DFT results

When rocksalt scandium antimonide in Fm-3m is calculated with GGA-PBEsol, the mass per unit volume is 5.67 g/cm^3, the decomposition energy ΔE_d (compound minus competing phases) is -122 meV per atom and the electronic DOS g(E_F) is 0.19 per eV per atom.
When Sc2Fe in P-1 is calculated with r2SCAN meta-GGA, the mass per unit volume is 4.07 g/cm^3, the decomposition energy ΔE_d (compound minus competing phases) is 108 meV per atom, the E_coh per atom is 4.21 eV atom⁻¹ and the electronic DOS g(E_F) is 0.64 per eV per atom.
When Cu3AsTe4 in I-42m is calculated with r2SCAN meta-GGA, the mass per unit volume is 6.08 g/cm^3, the decomposition energy ΔE_d (compound minus competing phases) is 6 meV per atom, the E_coh per atom is 3.02 eV atom⁻¹ and the electronic DOS g(E_F) is 0.29 per eV per atom.
When the Y-Mn-Bi compound Y6MnBi2 in P-62m is calculated with r2SCAN meta-GGA, the mass per unit volume is 6.35 g/cm^3, the decomposition energy ΔE_d (compound minus competing phases) is -52 meV per atom, the E_coh per atom is 4.20 eV atom⁻¹ and the electronic DOS g(E_F) is 0.30 per eV per atom.
When the Mn-Rh-In compound MnRh4In3 in P4/mmm is calculated with r2SCAN meta-GGA, the mass per unit volume is 10.62 g/cm^3, the decomposition energy ΔE_d (compound minus competing phases) is 0 meV per atom, the E_coh per atom is 4.56 eV atom⁻¹ and the electronic DOS g(E_F) is 0.19 per eV per atom.
When the Li-Co-Ni compound LiCo2Ni5 in Fmm2 is calculated with r2SCAN meta-GGA, the mass per unit volume is 8.20 g/cm^3, the decomposition energy ΔE_d (compound minus competing phases) is 32 meV per atom, the E_coh per atom is 4.27 eV atom⁻¹ and the electronic DOS g(E_F) is 0.70 per eV per atom.
We ran r2SCAN+rVV10 on Ti2PSe2 in R-3m and found that its mass per unit volume is 4.94 g/cm^3, its decomposition energy ΔE_d (compound minus competing phases) is 14 meV per atom, its E_coh per atom is 5.06 eV atom⁻¹ and its electronic DOS g(E_F) is 0.40 per eV per atom.
When the V-Ni compound VNi in P4/mmm is calculated with r2SCAN meta-GGA, the mass per unit volume is 7.86 g/cm^3, the decomposition energy ΔE_d (compound minus competing phases) is 22 meV per atom, the E_coh per atom is 4.84 eV atom⁻¹ and the electronic DOS g(E_F) is 0.86 per eV per atom.
We ran r2SCAN meta-GGA on Li2Pt2H5 (lithium platinum hydride) in Imma and found that its mass per unit volume is 8.62 g/cm^3, its decomposition energy ΔE_d (compound minus competing phases) is 56 meV per atom, its E_coh per atom is 3.28 eV atom⁻¹ and its electronic DOS g(E_F) is 0.12 per eV per atom.
We ran r2SCAN meta-GGA on Ba2Sb2O7 in Imma and found that its mass per unit volume is 6.42 g/cm^3, its decomposition energy ΔE_d (compound minus competing phases) is 19 meV per atom and its E_coh per atom is 4.88 eV atom⁻¹.
We ran r2SCAN+rVV10 on olivine-type Cd2GeO4 in Pnma and found that its mass per unit volume is 6.31 g/cm^3, its decomposition energy ΔE_d (compound minus competing phases) is -19 meV per atom and its E_coh per atom is 4.20 eV atom⁻¹. As measured, Cd2GeO4 (Pnma) has a density of 6.4 g/cm³ (olivine, direct density measurement).
We ran r2SCAN+rVV10 on ordered Mg0.25Hg0.5Cd0.25Te in I-42m and found that its mass per unit volume is 6.34 g/cm^3, its decomposition energy ΔE_d (compound minus competing phases) is 11 meV per atom and its E_coh per atom is 2.29 eV atom⁻¹.
We ran r2SCAN meta-GGA on LaPdPtGa2 in P4/nmm and found that its mass per unit volume is 9.84 g/cm^3, its decomposition energy ΔE_d (compound minus competing phases) is -15 meV per atom, its E_coh per atom is 4.88 eV atom⁻¹ and its electronic DOS g(E_F) is 0.60 per eV per atom.
When calcium sulfate (CaSO4) in I41/a is calculated with r2SCAN meta-GGA, the mass per unit volume is 3.31 g/cm^3 and the E_coh per atom is 5.07 eV atom⁻¹. Measurements on CaSO4 (Cmcm) find a cohesive energy of 2887.8 kJ/mol (298 K, standard enthalpy of atomisation). Measurements on CaSO4 (anhydrite, Cmcm) find a density of 2.95 g/cm³ (given as specific gravity).
We ran r2SCAN+rVV10 on β-arsenic telluride in R-3m and found that its mass per unit volume is 6.22 g/cm^3, its decomposition energy ΔE_d (compound minus competing phases) is 15 meV per atom and its E_coh per atom is 2.70 eV atom⁻¹. Measurements on As2Te3 (C2/m) find a cohesive energy of 2.64 eV per atom (heats of formation). Measurements on As2Te3 (monoclinic, C2/m) find a density of 6 g/cm³ (single crystal, 293 K).
We ran r2SCAN meta-GGA on SnMo6Se8 in R-3 and found that its mass per unit volume is 6.89 g/cm^3, its decomposition energy ΔE_d (compound minus competing phases) is 28 meV per atom, its E_coh per atom is 4.39 eV atom⁻¹ and its electronic DOS g(E_F) is 0.45 per eV per atom.
We ran r2SCAN meta-GGA on Ti5Sn3O (titanium tin oxide) in P63/mcm and found that its mass per unit volume is 6.78 g/cm^3, its decomposition energy ΔE_d (compound minus competing phases) is 13 meV per atom, its E_coh per atom is 4.93 eV atom⁻¹ and its electronic DOS g(E_F) is 0.61 per eV per atom.
When MgPt2Ge (magnesium platinum germanide) in P63/mmc is calculated with r2SCAN+rVV10, the mass per unit volume is 12.30 g/cm^3, the decomposition energy ΔE_d (compound minus competing phases) is 71 meV per atom, the E_coh per atom is 5.16 eV atom⁻¹ and the electronic DOS g(E_F) is 0.37 per eV per atom.
When YFe4Ge2 (yttrium iron germanide) in Pnnm is calculated with r2SCAN meta-GGA, the mass per unit volume is 7.20 g/cm^3, the decomposition energy ΔE_d (compound minus competing phases) is 42 meV per atom, the E_coh per atom is 4.66 eV atom⁻¹ and the electronic DOS g(E_F) is 0.47 per eV per atom.
We ran r2SCAN meta-GGA on the Mn-Fe compound Mn12Fe17 in I-43m and found that its mass per unit volume is 7.44 g/cm^3, its decomposition energy ΔE_d (compound minus competing phases) is 180 meV per atom, its E_coh per atom is 3.89 eV atom⁻¹ and its electronic DOS g(E_F) is 0.75 per eV per atom.
We ran r2SCAN+rVV10 on YGaTe3 (yttrium gallium telluride) in Cmc21 and found that its mass per unit volume is 5.29 g/cm^3, its decomposition energy ΔE_d (compound minus competing phases) is 40 meV per atom and its E_coh per atom is 3.97 eV atom⁻¹.
We ran r2SCAN meta-GGA on thiospinel magnesium thiochromite and found that its mass per unit volume is 3.23 g/cm^3, its decomposition energy ΔE_d (compound minus competing phases) is -23 meV per atom and its E_coh per atom is 4.18 eV atom⁻¹.
We ran r2SCAN+rVV10 on cubic tricobalt tetraselenide and found that its mass per unit volume is 6.68 g/cm^3, its decomposition energy ΔE_d (compound minus competing phases) is -21 meV per atom and its E_coh per atom is 4.03 eV atom⁻¹. Experiment gives it a density of 6.17 g/cm³ (bornhardtite).
When Ba3As2O6 in P-1 is calculated with r2SCAN meta-GGA, the mass per unit volume is 5.26 g/cm^3, the decomposition energy ΔE_d (compound minus competing phases) is -39 meV per atom and the E_coh per atom is 5.08 eV atom⁻¹.
We ran r2SCAN meta-GGA on ScNbN2 (scandium niobium nitride) in R-3m and found that its mass per unit volume is 6.32 g/cm^3, its decomposition energy ΔE_d (compound minus competing phases) is 139 meV per atom, its E_coh per atom is 6.74 eV atom⁻¹ and its electronic DOS g(E_F) is 0.36 per eV per atom.
We ran r2SCAN meta-GGA on Cu2MgSiS4 in Pmn21 and found that its mass per unit volume is 3.43 g/cm^3, its decomposition energy ΔE_d (compound minus competing phases) is 2 meV per atom and its E_coh per atom is 4.09 eV atom⁻¹. In experiments on Cu2MgSiS4 (Pmn21), the density is 3.392 g/cm³ (orthorhombic, from X-ray cell).
We ran r2SCAN+rVV10 on sodium perrhenate (NaReO4) in P21/c and found that its mass per unit volume is 5.04 g/cm^3, its decomposition energy ΔE_d (compound minus competing phases) is 21 meV per atom and its E_coh per atom is 5.40 eV atom⁻¹. Measurements on NaReO4 (I41/a) find a density of 5.39 g/cm³.
We ran r2SCAN meta-GGA on LiCaLaH6 in P3 and found that its mass per unit volume is 3.15 g/cm^3, its decomposition energy ΔE_d (compound minus competing phases) is 38 meV per atom and its E_coh per atom is 3.00 eV atom⁻¹.
When ScMo2O6 in P42/mnm (no spin) is calculated with r2SCAN meta-GGA, the mass per unit volume is 5.45 g/cm^3, the E_coh per atom is 6.10 eV atom⁻¹ and the electronic DOS g(E_F) is 0.288 per eV per atom.
We ran r2SCAN meta-GGA on BeB12C2 in R-3m and found that its mass per unit volume is 2.43 g/cm^3, its decomposition energy ΔE_d (compound minus competing phases) is 95 meV per atom and its E_coh per atom is 6.26 eV atom⁻¹.
We ran rev-vdW-DF2 on Bi2GeS4 in R-3m and found that its mass per unit volume is 6.02 g/cm^3 and its decomposition energy ΔE_d (compound minus competing phases) is 33 meV per atom.
We ran r2SCAN meta-GGA on Mg2Sn2AsP3 in C2 and found that its mass per unit volume is 3.67 g/cm^3, its decomposition energy ΔE_d (compound minus competing phases) is 2 meV per atom and its E_coh per atom is 3.28 eV atom⁻¹.